[DFT (r2SCAN)] Cs2ZrI6 [Fm-3m]: lowest ω_opt(Γ) (< 0 if imaginary) = 14.58 cm-1
[DFT (LDA)] InAl3Sb4 [P3m1]: lowest ω_opt(Γ) (< 0 if imaginary) = 33.09 cm-1